HfO₂(-111) (monoclinic, hydroxylated, terminal OH 2.3/nm², bridging OH 2.3/nm²), reaction O-H* + HfCl4 → O-HfCl3* + HCl at a full inhibitor layer of butanethiol (bound by BuSH + OH* → C4H9S* + H2O; 3.8 per nm²), 1.31 nm² supercell, gas pressure 10 Pa by transition-state theory on ωB97M-V//r2SCAN+rVV10 (remark: not checked against measurements; from a constrained structure, not a true saddle; the true top may be higher; with estimated vibrations) → log10 of the rate constant of the reaction from the adsorbed state in s⁻¹ (250 °C) -3.0
Si0.5Ge0.5(100)-(2×1), with one H on each dimer atom, reaction Ge-H* + MoF6 → Ge-F* + MoHF5, 1.22 nm² cell, gas at 10 Pa by transition-state theory on rev-vdW-DF2//r2SCAN+rVV10 (remark: this method missed its lab check on sticking probabilities; a higher saddle may lie on the way; an electron probably moves on adsorption; one random arrangement of the alloy; the path was followed in a higher electronic state; with estimated vibrations) → log10 of the rate constant of the reaction from the adsorbed state in s⁻¹ (250 °C) 1.4
pristine (100) surface of TiN, reaction HfCl4 → HfCl3* + Cl* at a full inhibitor layer of ethanol (bound by EtOH → C2H5O* + ½ H2; 6.7 per nm²), 1.78 nm² supercell, gas pressure 10 Pa by transition-state theory on optB88-vdW//r2SCAN+rVV10 (remark: not checked against measurements; from a constrained structure, not a true saddle; the top is only an upper limit; the top may be a constrained point on the way into the layer; with estimated vibrations) → log10 of the rate constant of the reaction from the adsorbed state in s⁻¹ (250 °C) -1.6, log10 of the reverse rate constant in s⁻¹ (250 °C) -2.0, log10 of the reaction probability per collision (250 °C) -14.6
bare (0001) face of ruthenium, reaction [C5H14NSi]* + HfCp2Me2 → Me* + [C5H14NSi]Hf(C5H5)2Me* (HfCp2Me2 = bis(cyclopentadienyl)dimethylhafnium) at a full inhibitor layer of (dimethylamino)trimethylsilane (bound by SiMe3(NMe2) → SiC5H14N* + ½ H2; 1.9 per nm²), 1.57 nm² supercell, gas pressure 10 Pa by transition-state theory on optB88-vdW//r2SCAN+rVV10 (remark: not checked against measurements; from a constrained structure, not a true saddle; with estimated vibrations) → log10 of the rate constant of the reaction from the adsorbed state in s⁻¹ (250 °C) 1.2
bare (110) face of tungsten, reaction [C5H7O2]* + Hf(MeCp)2Me2 → Me* + [C5H7O2]Hf(MeCp)2Me* (Hf(MeCp)2Me2 = dimethylbis(methylcyclopentadienyl)hafnium) at a full inhibitor layer of acetylacetone (enol) (bound by Hacac → C5H7O2* + ½ H2; 2.7 per nm²), 1.48 nm² supercell, gas pressure 10 Pa by transition-state theory on optB88-vdW//r2SCAN+rVV10 (remark: not checked against measurements; a higher saddle may lie on the way; an unconfirmed saddle; with estimated vibrations) → log10 of the rate constant of the reaction from the adsorbed state in s⁻¹ (250 °C) -10.4
a-MoO₃ surface (4.1 OH nm⁻²) representing the native oxide of molybdenum, reaction O-[C4H12NSi]* + Hf(NMe2)4 → O-Hf(NMe2)3* + [C4H12NSi]NMe2 (Hf(NMe2)4 = tetrakis(dimethylamido)hafnium) at a full inhibitor layer of bis(dimethylamino)dimethylsilane (bound by SiMe2(NMe2)2 + H* → SiC4H12N* + C2H7N; 2.0 per nm²), less one molecule per cell,, 1.46 nm² supercell, gas pressure 10 Pa by transition-state theory on rev-vdW-DF2//r2SCAN+rVV10 (remark: not checked against measurements; a structure isn't fully relaxed; from a constrained structure, not a true saddle; its electronic state is in doubt; may be too low, as electrons probably enter the slab's coarsely sampled conduction band; one patch of a glass that a learned potential made; with estimated vibrations) → log10 of the rate constant of the reaction from the adsorbed state in s⁻¹ (250 °C) -5.1
bare (110) face of molybdenum, reaction MoO2Cl2 → MoO2Cl2* (between the inhibitors) at a full inhibitor layer of butanethiol (bound by BuSH → C4H9S* + ½ H2; 5.9 per nm²), less one molecule per cell,, 1.54 nm² supercell, gas pressure 10 Pa by transition-state theory on optB88-vdW//r2SCAN+rVV10 (remark: not checked against measurements; from a constrained structure, not a true saddle; the adsorbed precursor is ionized, so this holds only at about one per cell; the top may be a constrained point on the way into the layer; with estimated vibrations) → log10 of the rate constant of the reaction from the adsorbed state in s⁻¹ (400 °C) 9.6
fluorine-functionalized amorphous Al₂O₃ at a coverage of 7.2 F/nm², reaction F* + Hf(NEtMe)4 → NEtMe* + HfF(NEtMe)3 (Hf(NEtMe)4 = tetrakis(ethylmethylamido)hafnium), 2.22 nm² supercell, gas pressure 10 Pa by transition-state theory on HSE06-D3(BJ)//r2SCAN+rVV10 (remark: r2SCAN+rVV10 missed its lab check on sticking probabilities; a lower path may exist; includes a rearrangement of the surface; one patch of a glass that a learned potential made; the saddle may be that of another motion; the slab has a lower form; with estimated vibrations) → log10 of the rate constant of the reaction from the adsorbed state in s⁻¹ (250 °C) -12.1
Si₃N₄ (amorphous, 4.3 F and 4.3 NH per nm² of surface), reaction N-H* + Ru(dmbd)(CO)3 → N-Ru(CO)3(dmbd·H)* (Ru(dmbd)(CO)3 = tricarbonyl(2,3-dimethylbutadiene)ruthenium), 1.16 nm² supercell, gas pressure 10 Pa by transition-state theory on HSE06-D3(BJ)//r2SCAN+rVV10 (remark: r2SCAN+rVV10 missed its lab check on sticking probabilities; its edge-sharing tetrahedra may be unusually reactive; one patch of a glass that a learned potential made; the slab has a lower form; with estimated vibrations) → log10 of the rate constant of the reaction from the adsorbed state in s⁻¹ (250 °C) -7.7
amorphous SiO₂ surface bearing 4.1 OH groups per nm², reaction O-[C3H9Si]* + Y(MeCp)3 → O-Y(MeCp)2* + [C3H9Si]MeCp (Y(MeCp)3 = tris(methylcyclopentadienyl)yttrium) at a full inhibitor layer of (dimethylamino)trimethylsilane (bound by SiMe3(NMe2) + H* → SiC3H9* + C2H7N; 2.8 per nm²), less one molecule per cell,, 1.45 nm² supercell, gas pressure 10 Pa by transition-state theory on optB88-vdW//r2SCAN+rVV10 (remark: not checked against measurements; a higher saddle may lie on the way; from a constrained structure, not a true saddle; one patch of a glass that a learned potential made; the slab has a lower form; with estimated vibrations) → log10 of the rate constant of the reaction from the adsorbed state in s⁻¹ (250 °C) -21.1
bare W-terminated (0001) WC, reaction HfCp(NMe2)3 → Hf(NMe2)3* + C5H5* (HfCp(NMe2)3 = (cyclopentadienyl)tris(dimethylamido)hafnium), 0.88 nm² supercell, gas pressure 10 Pa by transition-state theory on rev-vdW-DF2//r2SCAN+rVV10 (remark: this method missed its lab check on sticking probabilities; a higher saddle may lie on the way; crowded by its periodic images; with estimated vibrations) → log10 of the rate constant of the reaction from the adsorbed state in s⁻¹ (250 °C) -0.1
germanium (100) surface, 2×1 dimer reconstruction, with one hydrogen atom on each dimer atom, reaction Ru(EtCp)2 → Ru(EtCp)* + EtCp* (with further changes of bonds; Ru(EtCp)2 = bis(ethylcyclopentadienyl)ruthenium), 1.28 nm² supercell, gas pressure 10 Pa by transition-state theory on HSE06-D3(BJ)//r2SCAN+rVV10 (remark: r2SCAN+rVV10 missed its lab check on sticking probabilities; a lower path may exist; other bonds change too; with estimated vibrations) → log10 of the rate constant of the reaction from the adsorbed state in s⁻¹ (250 °C) -18.9
bare (111) face of platinum, reaction Ru(tmm)(CO)3 → Ru(tmm)(CO)2* + CO* (Ru(tmm)(CO)3 = tricarbonyl(trimethylenemethane)ruthenium) at a full inhibitor layer of acetic acid (bound by AcOH → C2H3O2* + ½ H2; 7.2 per nm²), 1.67 nm² supercell, gas pressure 10 Pa by transition-state theory on r2SCAN+rVV10 (remark: not checked against measurements; from a constrained structure, not a true saddle; the inhibitors move aside, over an unknown barrier; with estimated vibrations) → log10 of the rate constant of the reaction from the adsorbed state in s⁻¹ (250 °C) -23.9
amorphous InGaZnO4 with 6.9 OH per nm², reaction Hf(MeCp)2Me(OMe) → Hf(MeCp)2(OMe)* + Me* (with one of the surface's OH pulled off it and onto the Hf in the product's settled form, so that the unit has no bond to the surface; Hf(MeCp)2Me(OMe) = methoxo(methyl)bis(methylcyclopentadienyl)hafnium), 1.16 nm² cell, gas at 10 Pa by transition-state theory on rev-vdW-DF2//r2SCAN+rVV10 (remark: this method missed its lab check on sticking probabilities; one patch of a glass that a learned potential made; the slab has a lower form; with estimated vibrations) → log10 of the rate constant of the reaction from the adsorbed state in s⁻¹ (250 °C) 6.6
disordered RuO₂ on Ru(0001) with an OH density of 3.8 nm⁻² (ruthenium native-oxide model), reaction O-H* + Ru(tmm)(CO)3 → O-Ru(CO)3(tmm·H)* (Ru(tmm)(CO)3 = tricarbonyl(trimethylenemethane)ruthenium) at a full inhibitor layer of acetylacetone (enol) (bound by Hacac + OH* → C5H7O2* + H2O; 2.5 per nm²), 1.57 nm² supercell, gas pressure 10 Pa by transition-state theory on optB88-vdW//r2SCAN+rVV10 (remark: not checked against measurements; its electronic state is in doubt; one patch of a glass that a learned potential made; with estimated vibrations) → log10 of the rate constant of the reaction from the adsorbed state in s⁻¹ (250 °C) -6.6
bare (111) face of copper, reaction [C2H3O2]* + HfCp(OMe)3 → OMe* + [C2H3O2]Hf(C5H5)(OMe)2* (HfCp(OMe)3 = (cyclopentadienyl)trimethoxohafnium) at a full inhibitor layer of acetic acid (bound by AcOH → C2H3O2* + ½ H2; 6.7 per nm²), 1.48 nm² supercell, gas pressure 10 Pa by transition-state theory on optB88-vdW//r2SCAN+rVV10 (remark: not checked against measurements; a higher saddle may lie on the way; a surface atom is drawn up, over an unknown barrier; from a constrained structure, not a true saddle; with estimated vibrations) → log10 of the rate constant of the reaction from the adsorbed state in s⁻¹ (250 °C) -7.5
(2×1)-reconstructed Si(100) with each dimer capped by one NH₂ and one H (NH₂ groups all on the same side of the row), reaction [C4H9S]* + MoCl5 → Cl* + [C4H9S]MoCl4 at a full inhibitor layer of butanethiol (bound by BuSH + NH2* → C4H9S* + NH3; 3.4 per nm²), less one molecule per cell,, 1.18 nm² supercell, gas pressure 10 Pa by transition-state theory on HSE06-D3(BJ)//r2SCAN+rVV10 (remark: not checked against measurements; an unconfirmed saddle; with estimated vibrations) → log10 of the rate constant of the reaction from the adsorbed state in s⁻¹ (400 °C) 5.1
Cu₂O(100) slab with 5.6 bridge-bonded OH per nm² (native Cu oxide model), reaction O-H* + Ru(EtCp)2 → O-Ru(EtCp)* + EtCpH (Ru(EtCp)2 = bis(ethylcyclopentadienyl)ruthenium), 1.43 nm² supercell, gas pressure 10 Pa by transition-state theory on rev-vdW-DF2//r2SCAN+rVV10 (remark: this method missed its lab check on sticking probabilities) → log10 of the rate constant of the reaction from the adsorbed state in s⁻¹ (250 °C) -7.1
AlN(0001), with NH2 on three in four of the top Al atoms and NH3 on the rest, carrying the product of RuCpEt(CO)2 → Ru(C5H5)Et(CO)* + CO, reaction Ru(C5H5)Et(CO)* + H2 → Ru(C5H5)Et(CO)(H2) (which leaves the surface, with the co-reactant's H-H bond parted), 1.00 nm² cell, gas at 10 Pa by transition-state theory on HSE06-D3(BJ)//r2SCAN+rVV10 (remark: not checked against measurements; the polar slab has an unscreened field; the precursor's own reaction is doubtful) → log10 of the rate constant of the reaction from the adsorbed state in s⁻¹ (250 °C) 6.1
uncovered cubic TaN(100) in a distorted form, reaction [C6H6N]* + Ta(NMe2)5 → NMe2* + [C6H6N]Ta(NMe2)4* (Ta(NMe2)5 = pentakis(dimethylamido)tantalum) at a full inhibitor layer of aniline (bound by aniline → C6H6N* + ½ H2; 3.9 per nm²), 1.54 nm² supercell, gas pressure 10 Pa by transition-state theory on optB88-vdW//r2SCAN+rVV10 (remark: not checked against measurements; from a constrained structure, not a true saddle; its electronic state is in doubt; the ideal slab's distortion is peculiar to this cell; with estimated vibrations) → log10 of the rate constant of the reaction from the adsorbed state in s⁻¹ (250 °C) -63.7
bare (0001) face of cobalt, reaction [C4H9S]* + HfCl4 → Cl* + [C4H9S]HfCl3 at a full inhibitor layer of butanethiol (bound by BuSH → C4H9S* + ½ H2; 6.1 per nm²), less one molecule per cell,, 1.47 nm² supercell, gas pressure 10 Pa by transition-state theory on optB88-vdW//r2SCAN+rVV10 (remark: not checked against measurements; from a constrained structure, not a true saddle; the products lie above the transition state; the top may be a constrained point on the way into the layer; with estimated vibrations) → log10 of the rate constant of the reaction from the adsorbed state in s⁻¹ (250 °C) 6.7